Crystal & Symmetry & Functional & net spin moment [μB per atom] \\
\hline
AlO$_{3}$Sc & P6$_{3}$/mmc & DFT (r2SCAN) & 0.00 \\